Formula, Space group, System, Functional, Result
Zr₂CH₂, P3̄m1, -, r²SCAN, net magnetization 0.00 Bohr magnetons per atom
NF3, P63mc, (10-12) surface, r2SCAN+rVV10, surface energy σ 0.09 J/m^2
(101̄0)-oriented CaZnSnP₂ surface, P6₃mc, -, r2SCAN+rVV10, surface energy σ 0.87 J/m^2
La₂SnS₅, Pbam, -, r2SCAN+rVV10, mass density 5.14 g/cc; E_hull (compound itself excluded from the hull) -30 meV atom⁻¹; cohesive energy (E_coh) 5.24 eV per atom
CoGeTe, P21/c, -, r2SCAN+rVV10, cell volume per atom 17.7 Å^3/atom
UMgAsN, P4/nmm, -, r²SCAN, E_f -1.20 eV per atom
Li2Si, R-3m, -, r²SCAN, bulk modulus K 34 GPa
In₅Ga₂N₇, P3₁, -, r²SCAN, net magnetization 0.00 Bohr magnetons per atom